Calculated properties

monoclinic Cs2Ge2S5 in No. 15
functional: r2SCAN+rVV10
maximum phonon frequency: 474 cm-1
highest zone-center longitudinal optical phonon frequency: 473 cm-1
centroid of the phonon DOS: 186 cm-1
θ_D (from mean phonon frequency): 357 K
largest gap in the phonon spectrum: 130 cm-1
phonon zero-point energy E_ZP: 34.6 meV/atom

cubic Co2Pd2O7 in No. 227
functional: r2SCAN+U
remark: may be too low, without LO-TO splitting
maximum phonon frequency: 773 cm-1

CdBeS2 in P-4m2
functional: r2SCAN
maximum phonon frequency: 580 cm-1
highest zone-center longitudinal optical phonon frequency: 580 cm-1
centroid of the phonon DOS: 268 cm-1
θ_D (from mean phonon frequency): 513 K
largest gap in the phonon spectrum: 19 cm-1
phonon zero-point energy E_ZP: 49.8 meV/atom

hexagonal CsMgPO4·6H2O in No. 186
functional: r2SCAN+rVV10
remark: has imaginary modes
maximum phonon frequency: 3389 cm-1

tetragonal Cu2WTe4 in No. 111
functional: r2SCAN+rVV10
maximum phonon frequency: 249 cm-1
highest zone-center longitudinal optical phonon frequency: 249 cm-1
centroid of the phonon DOS: 131 cm-1
θ_D (from mean phonon frequency): 252 K
largest gap in the phonon spectrum: 27 cm-1
phonon zero-point energy E_ZP: 24.4 meV/atom

monoclinic Sr2BiIrO6 in No. 14
functional: r2SCAN
remark: has imaginary modes; may be too low, without LO-TO splitting
maximum phonon frequency: 645 cm-1

LiPrO2 in P21/c
functional: r2SCAN
maximum phonon frequency: 667 cm-1
highest zone-center longitudinal optical phonon frequency: 667 cm-1
centroid of the phonon DOS: 321 cm-1
θ_D (from mean phonon frequency): 615 K
largest gap in the phonon spectrum: 17 cm-1
phonon zero-point energy E_ZP: 59.6 meV/atom

Ba4CuSb3O12 in Im-3m
functional: r2SCAN
remark: may be too low, without LO-TO splitting
maximum phonon frequency: 665 cm-1

rhombohedral ZrTiF6 in No. 166
functional: r2SCAN+U
maximum phonon frequency: 631 cm-1
highest zone-center longitudinal optical phonon frequency: 631 cm-1
centroid of the phonon DOS: 260 cm-1
θ_D (from mean phonon frequency): 498 K
largest gap in the phonon spectrum: 96 cm-1
phonon zero-point energy E_ZP: 48.3 meV/atom

trigonal BaZn3(BO3)2F2 in No. 147
functional: r2SCAN
maximum phonon frequency: 1355 cm-1
highest zone-center longitudinal optical phonon frequency: 1355 cm-1
centroid of the phonon DOS: 427 cm-1
θ_D (from mean phonon frequency): 818 K
largest gap in the phonon spectrum: 298 cm-1
phonon zero-point energy E_ZP: 79.3 meV/atom

triclinic AsTeS2 in No. 1
functional: r2SCAN+rVV10
maximum phonon frequency: 378 cm-1
highest zone-center longitudinal optical phonon frequency: 376 cm-1

cubic YPd3S4 in No. 223
functional: r2SCAN
maximum phonon frequency: 371 cm-1
centroid of the phonon DOS: 197 cm-1
θ_D (from mean phonon frequency): 377 K
largest gap in the phonon spectrum: 0 cm-1
phonon zero-point energy E_ZP: 36.6 meV/atom
gravimetric heat capacity at constant volume (298 K): 0.339 kJ/(kg K)